With DFT-PBEsol, we obtain for monoclinic HgIn₂PbCl₄ (C2/m) a lowest q = 0 optical phonon frequency ν_opt (minus sign if imaginary) of 18.69 1/cm.
With rVV10, we obtain for rhombohedral HfNbSnS₆ (R3) a lowest q = 0 optical phonon frequency ν_opt (minus sign if imaginary) of 52.37 1/cm.
With DFT-r2SCAN, we obtain for tetragonal CdNbPd₂ (P4/mmm) a lowest q = 0 optical phonon frequency ν_opt (minus sign if imaginary) of 97.78 1/cm.
With PET-OMAD-S (machine-learned potential), we obtain for AlAsO4 (F-43m) a lowest q = 0 optical phonon frequency ν_opt (minus sign if imaginary) of -120.2 1/cm.
With SevenNet-l3i5 (machine-learned potential), we obtain for tetragonal NaErO₂ (I4₁/amd) a lowest q = 0 optical phonon frequency ν_opt (minus sign if imaginary) of 74.34 1/cm.
Calculations on cubic ScPtPdIn (F4̄3m) with DFT-PBEsol yield a lowest q = 0 optical phonon frequency ν_opt (minus sign if imaginary) of 84.41 1/cm.
Calculations on BaAu2In2 (I4/mmm) with HSE12s yield a lowest q = 0 optical phonon frequency ν_opt (minus sign if imaginary) of 49.64 1/cm.
With MACE-MPA-0 (machine-learned potential), we obtain for zircon-type ScVO₄ (I4₁/amd) (at a pressure of 2 GPa) a lowest q = 0 optical phonon frequency ν_opt (minus sign if imaginary) of 117.0 1/cm.
Calculations on NaGeP (P3m1) with DFT (LDA) yield a lowest q = 0 optical phonon frequency ν_opt (minus sign if imaginary) of 104.9 1/cm.
Calculations on trigonal ZrWSe₂Te₂ (P3m1) with optB88-vdW yield a lowest q = 0 optical phonon frequency ν_opt (minus sign if imaginary) of 22.84 1/cm.
With DFT-PBEsol, we obtain for TlCu3S2 (C2/m) a lowest q = 0 optical phonon frequency ν_opt (minus sign if imaginary) of 14.49 1/cm.
With DFT-HSE06, we obtain for tetragonal CaTa₂O₆ (P4/mmm) a lowest q = 0 optical phonon frequency ν_opt (minus sign if imaginary) of 13.32 1/cm.
Calculations on ZnS (P3m1) with PET-OMAD-S+D3(BJ) (machine-learned potential) yield a lowest q = 0 optical phonon frequency ν_opt (minus sign if imaginary) of 32.88 1/cm.
Calculations on L12 TaRh3 (Pm-3m) (-1.2% uniaxial strain along [001]) with DFT-r2SCAN yield a lowest q = 0 optical phonon frequency ν_opt (minus sign if imaginary) of 125.3 1/cm.
Calculations on h-BN (applied [0001]–[11̄00] shear of +1.5%) with r²SCAN+rVV10 yield a lowest q = 0 optical phonon frequency ν_opt (minus sign if imaginary) of 52.66 1/cm.
With DFT-HSE06, we obtain for monoclinic Ag₂ZnSiO₄ (Pc) a lowest q = 0 optical phonon frequency ν_opt (minus sign if imaginary) of 45.82 1/cm.
Calculations on LaTiAu2Zn (I-4m2) with SevenNet-l3i5 (machine-learned potential) yield a lowest q = 0 optical phonon frequency ν_opt (minus sign if imaginary) of 51.72 1/cm.
Calculations on PbGeO4 (Pnc2) with DFT-PBEsol yield a lowest q = 0 optical phonon frequency ν_opt (minus sign if imaginary) of 91.14 1/cm.
With DFT-PBEsol, we obtain for tetragonal LuSi₂TaO₈ (I4̄m2) a lowest q = 0 optical phonon frequency ν_opt (minus sign if imaginary) of 121.7 1/cm, an average ε_∞ of 4.212, a lattice thermal conductivity at 300 K, averaged over x, y and z of 15.03 W/m·K, a κ_ph(300 K) perpendicular to the c axis of 14.50 W/m·K, a κ_L along the c axis at 300 K of 16.09 W/m·K and an isotopically pure lattice thermal conductivity κ_pure at 300 K, averaged over x, y and z of 15.05 W/m·K.
With DFT-PBEsol, we obtain for rhombohedral Lu₂AsBi (R3̄m) (+1.2% (0001) biaxial strain) a lowest q = 0 optical phonon frequency ν_opt (minus sign if imaginary) of 86.05 1/cm.
Calculations on tetragonal LuMnNO (P4/mmm) with DFT-PBEsol (remark: not the ground state) yield a lowest q = 0 optical phonon frequency ν_opt (minus sign if imaginary) of 140.8 1/cm.
Calculations on monoclinic Cs₂Na₃LiBiAs (Pm) with r²SCAN+D3(BJ) yield a lowest q = 0 optical phonon frequency ν_opt (minus sign if imaginary) of 28.45 1/cm.
With MEAM (force field), we obtain for D022 VPt₃ a lowest q = 0 optical phonon frequency ν_opt (minus sign if imaginary) of 126.5 1/cm.
With N12, we obtain for cubic Ti₃Pd (Pm3̄n) a lowest q = 0 optical phonon frequency ν_opt (minus sign if imaginary) of 127.2 1/cm.